Simulation summary

Sc2AlN3 [P-3m1], +2% uniaxial strain along [11-20], other dimensions held by HSE06 hybrid DFT => calculated energy gap 1.32 eV